{"formula": "ThAsTe", "sg": "P4/nmm", "xc": "r2SCAN+rVV10", "E_form [eV/atom]": -1.37}
{"formula": "Ag2Al7", "sg": "P-31m", "xc": "r2SCAN meta-GGA", "E_form [eV/atom]": 0.01}
{"formula": "ZrNi2ZnAl4", "sg": "I4/mmm", "xc": "r2SCAN meta-GGA", "E_form [eV/atom]": -0.57}
{"formula": "Sr2Pd3Zn", "sg": "P63/mmc", "xc": "r2SCAN meta-GGA", "E_form [eV/atom]": -0.61}
{"formula": "RbSnSb", "sg": "R3m", "xc": "r2SCAN+rVV10", "E_form [eV/atom]": -0.43}
{"formula": "LaMgNiCd", "sg": "Cmc21", "xc": "r2SCAN meta-GGA", "E_form [eV/atom]": -0.30}
{"formula": "Ta2ZnGa2Al3", "sg": "P-4m2", "xc": "r2SCAN meta-GGA", "E_form [eV/atom]": -0.26}
{"formula": "Pt7AlSi2", "sg": "I4/mmm", "xc": "r2SCAN meta-GGA", "E_form [eV/atom]": -0.75}
{"formula": "Cu2AuCl6", "sg": "C2/c", "xc": "r2SCAN+U+rVV10", "E_form [eV/atom]": -0.55}
{"formula": "FrYbMnSe3", "sg": "Cmcm", "xc": "r2SCAN+rVV10", "E_form [eV/atom]": -1.55}
{"formula": "Mg2Co2Sn", "sg": "P4/mbm", "xc": "r2SCAN meta-GGA", "E_form [eV/atom]": 0.07}
{"formula": "Ba8MgZn2", "sg": "C2/m", "xc": "r2SCAN meta-GGA", "E_form [eV/atom]": -0.05}
{"formula": "PdCu2Au6", "sg": "C2/m", "xc": "r2SCAN meta-GGA", "E_form [eV/atom]": -0.06}
{"formula": "Ta2BSb", "sg": "P63/mmc", "xc": "r2SCAN meta-GGA", "E_form [eV/atom]": -0.45}
{"formula": "LiLa2AgO2S2", "sg": "P-4m2", "xc": "r2SCAN meta-GGA", "E_form [eV/atom]": -2.48}
{"formula": "Rh4CuZn5", "sg": "P4/mmm", "xc": "r2SCAN meta-GGA", "E_form [eV/atom]": -0.39}